Calculated properties

With PET-MAD-S 1.6 (machine-learned potential), we obtain for MoSe3 in Imma a maximum zone-centre vibrational frequency of the computational cell of 294.6 cm-1.